GGA-PBEsol predicts that monoclinic (P21/c) Hf0.5Zr0.5O2 with Al on 6.25% of the cation sites and compensating vacancies on 1.56% of the O sites (clamped to the polar phase's (001) plane at 0% biaxial strain, in its own lowest orientation, one quasi-random Hf15Zr15Al2O63 cell) (remark: not checked against measurements) has a film energy relative to the polar orthorhombic phase (Pca2_1) film of -41.0 meV per formula unit.
HSE06 on r2SCAN+rVV10 geometries predicts that ZrO₂ + 6.25 at.% Gd (cation basis), orthorhombic Pbca, antipolar, with 1.56% of O sites empty to balance the dopant charge (in-plane lattice fixed to the polar phase's (001) plane at -3% biaxial strain, most stable orientation of this phase, one Zr₃₀Gd₂O₆₃ special quasirandom structure) (remark: not checked against measurements) has a film energy relative to the polar orthorhombic phase (Pca2_1) film of -67.2 meV per formula unit.
GGA-PBEsol predicts that antipolar Pbca-ZrO₂ with 6.25% of the host cations replaced by germanium (in-plane lattice fixed to the polar phase's (001) plane at -3% biaxial strain, most stable orientation of this phase, one Zr₃₀Ge₂O₆₄ special quasirandom structure) (remark: not checked against measurements) has a film energy relative to the polar orthorhombic phase (Pca2_1) film of -46.1 meV per formula unit.
r²SCAN predicts that Hf₀.₅Zr₀.₅O₂ (polar orthorhombic Pca2₁) doped with La on 6.25% of the cation sublattice and charge-balanced by vacancies on 1.56% of O sites (in-plane lattice fixed to the polar phase's (111) plane at -1% biaxial strain, most stable orientation of this phase, one Hf₁₅Zr₁₅La₂O₆₃ special quasirandom structure) (remark: not checked against measurements) has a film energy relative to the polar orthorhombic phase (Pca2_1) film of 0.0 meV per formula unit.
DFT-LDA gives the P21/c monoclinic phase of ZrO₂ with Ca dopants at 3.12% of cation sites and charge-neutralizing O vacancies at 1.56% of sites (in-plane lattice fixed to the polar phase's (001) plane at 0% biaxial strain, most stable orientation of this phase, one Zr₃₁CaO₆₃ special quasirandom structure) (remark: not checked against measurements) a film energy relative to the polar orthorhombic phase (Pca2_1) film of -28.7 meV per formula unit.
GGA-PBEsol gives the P21/c monoclinic phase of Hf₀.₅Zr₀.₅O₂ with Ca dopants at 3.12% of cation sites and charge-neutralizing O vacancies at 1.56% of sites (in-plane lattice fixed to the polar phase's (001) plane at +1% biaxial strain, most stable orientation of this phase, one Zr₁₆Hf₁₅CaO₆₃ special quasirandom structure) (remark: not checked against measurements) a film energy relative to the polar orthorhombic phase (Pca2_1) film of -47.8 meV per formula unit.
r²SCAN predicts that HfO₂ (Pbcn, SG 60) with magnesium at 3.12% of cation sites, charge neutrality being kept by oxygen vacancies at 1.56% of oxygen sites (in-plane lattice fixed to the polar phase's (001) plane at -1% biaxial strain, most stable orientation of this phase, one Hf₃₁MgO₆₃ special quasirandom structure) (remark: not checked against measurements) has a film energy relative to the polar orthorhombic phase (Pca2_1) film of 29.1 meV per formula unit.
HSE06 on r2SCAN+rVV10 geometries gives Pbca-Hf₀.₅Zr₀.₅O₂ (antipolar orthorhombic polymorph) (in-plane lattice fixed to the polar phase's (111) plane at +3% biaxial strain, most stable orientation of this phase, one Hf₁₆Zr₁₆O₆₄ special quasirandom structure) (remark: not checked against measurements) a film energy relative to the polar orthorhombic phase (Pca2_1) film of 10.7 meV per formula unit.
DFT-LDA gives monoclinic Hf₀.₅Zr₀.₅O₂, space group P21/c, with Ce substituted on 6.25% of the cation sublattice (in-plane lattice fixed to the polar phase's (001) plane at -1% biaxial strain, most stable orientation of this phase, one Hf₁₅Zr₁₅Ce₂O₆₄ special quasirandom structure) (remark: not checked against measurements) a film energy relative to the polar orthorhombic phase (Pca2_1) film of -19.2 meV per formula unit.
r²SCAN predicts that ZrO₂ + 6.25 at.% Y (cation basis), orthorhombic Pbca, antipolar, with 1.56% of O sites empty to balance the dopant charge (in-plane lattice fixed to the polar phase's (001) plane at +1% biaxial strain, most stable orientation of this phase, one Zr₃₀Y₂O₆₃ special quasirandom structure) (remark: not checked against measurements) has a film energy relative to the polar orthorhombic phase (Pca2_1) film of -7.5 meV per formula unit.
DFT-LDA gives Hf₀.₅Zr₀.₅O₂ + 6.25 at.% Gd (cation basis), orthorhombic Pbca, antipolar, with 1.56% of O sites empty to balance the dopant charge (in-plane lattice fixed to the polar phase's (111) plane at 0% biaxial strain, most stable orientation of this phase, one Hf₁₅Zr₁₅Gd₂O₆₃ special quasirandom structure) (remark: not checked against measurements) a film energy relative to the polar orthorhombic phase (Pca2_1) film of -11.6 meV per formula unit.
HSE06 on r2SCAN+rVV10 geometries gives HfO₂ + 3.12 at.% Ba (cation basis), orthorhombic Pbca, antipolar, with 1.56% of O sites empty to balance the dopant charge (in-plane lattice fixed to the polar phase's (111) plane at 0% biaxial strain, most stable orientation of this phase, one Hf₃₁BaO₆₃ special quasirandom structure) (remark: not checked against measurements) a film energy relative to the polar orthorhombic phase (Pca2_1) film of -16.9 meV per formula unit.
r²SCAN predicts that polar orthorhombic (Pca21) HfO2 (clamped to the polar phase's (111) plane at +1% biaxial strain, in its own lowest orientation) (remark: not checked against measurements) has a film energy relative to the polar orthorhombic phase (Pca2_1) film of 0.0 meV per formula unit.
GGA-PBEsol predicts that polar orthorhombic (Pca21) HfO2 with Sr on 3.12% of the cation sites and compensating vacancies on 1.56% of the O sites (clamped to the polar phase's (001) plane at +3% biaxial strain, in its own lowest orientation, one quasi-random Hf31SrO63 cell) (remark: not checked against measurements) has a film energy relative to the polar orthorhombic phase (Pca2_1) film of -25.2 meV per formula unit.
HSE06 on r2SCAN+rVV10 geometries gives non-polar orthorhombic (Pbcn) HfO2 with Si on 6.25% of the cation sites (clamped to the polar phase's (111) plane at +1% biaxial strain, in its own lowest orientation, one quasi-random Hf30Si2O64 cell) (remark: not checked against measurements) a film energy relative to the polar orthorhombic phase (Pca2_1) film of -8.1 meV per formula unit.
r²SCAN gives antipolar orthorhombic (Pbca) ZrO2 with Ti on 6.25% of the cation sites (clamped to the polar phase's (111) plane at -1% biaxial strain, in its own lowest orientation, one quasi-random Zr30Ti2O64 cell) (remark: not checked against measurements) a film energy relative to the polar orthorhombic phase (Pca2_1) film of -10.5 meV per formula unit.
r2SCAN+rVV10 gives HfO₂ + 3.12 at.% Ca (cation basis), orthorhombic Pbca, antipolar, with 1.56% of O sites empty to balance the dopant charge (in-plane lattice fixed to the polar phase's (111) plane at +1% biaxial strain, most stable orientation of this phase, one Hf₃₁CaO₆₃ special quasirandom structure) (remark: not checked against measurements) a film energy relative to the polar orthorhombic phase (Pca2_1) film of -12.0 meV per formula unit.
DFT-LDA gives ZrO₂ + 3.12 at.% Mg (cation basis), orthorhombic Pbca, antipolar, with 1.56% of O sites empty to balance the dopant charge (in-plane lattice fixed to the polar phase's (001) plane at +3% biaxial strain, most stable orientation of this phase, one Zr₃₁MgO₆₃ special quasirandom structure) (remark: not checked against measurements) a film energy relative to the polar orthorhombic phase (Pca2_1) film of -28.2 meV per formula unit.
r²SCAN predicts that Hf₀.₅Zr₀.₅O₂ + 6.25 at.% Y (cation basis), orthorhombic Pbca, antipolar, with 1.56% of O sites empty to balance the dopant charge (in-plane lattice fixed to the polar phase's (001) plane at -2% biaxial strain, most stable orientation of this phase, one Hf₁₅Zr₁₅Y₂O₆₃ special quasirandom structure) (remark: not checked against measurements) has a film energy relative to the polar orthorhombic phase (Pca2_1) film of -38.6 meV per formula unit.
GGA-PBEsol gives antipolar Pbca-Hf₀.₅Zr₀.₅O₂ with 6.25% of the host cations replaced by titanium (in-plane lattice fixed to the polar phase's (001) plane at -1% biaxial strain, most stable orientation of this phase, one Hf₁₅Zr₁₅Ti₂O₆₄ special quasirandom structure) (remark: not checked against measurements) a film energy relative to the polar orthorhombic phase (Pca2_1) film of -17.2 meV per formula unit.
r2SCAN+rVV10 predicts that Hf₀.₅Zr₀.₅O₂ (polar orthorhombic Pca2₁) doped with Ga on 6.25% of the cation sublattice and charge-balanced by vacancies on 1.56% of O sites (in-plane lattice fixed to the polar phase's (111) plane at +1% biaxial strain, most stable orientation of this phase, one Hf₁₅Zr₁₅Ga₂O₆₃ special quasirandom structure) (remark: not checked against measurements) has a film energy relative to the polar orthorhombic phase (Pca2_1) film of 0.0 meV per formula unit.
r²SCAN predicts that the tetragonal (P42/nmc) phase of Hf₀.₅Zr₀.₅O₂ doped with Sc on 6.25% of cation sites, with 1.56% of the O sites vacant for charge compensation (in-plane lattice fixed to the polar phase's (001) plane at -3% biaxial strain, most stable orientation of this phase, one Hf₁₅Zr₁₅Sc₂O₆₃ special quasirandom structure) (remark: the same calculation in r2SCAN+rVV10 missed its lab check) has a film energy relative to the polar orthorhombic phase (Pca2_1) film of 3.6 meV per formula unit.
HSE06 on r2SCAN+rVV10 geometries gives antipolar Pbca-HfO₂ with 6.25% of the host cations replaced by cerium (in-plane lattice fixed to the polar phase's (111) plane at 0% biaxial strain, most stable orientation of this phase, one Hf₃₀Ce₂O₆₄ special quasirandom structure) (remark: not checked against measurements) a film energy relative to the polar orthorhombic phase (Pca2_1) film of -8.9 meV per formula unit.
r²SCAN predicts that P21/c-ZrO₂ (coherent with the (111) plane of the polar phase at +1% biaxial strain, in its own most stable orientation) (remark: not checked against measurements) has a film energy relative to the polar orthorhombic phase (Pca2_1) film of 18.9 meV per formula unit.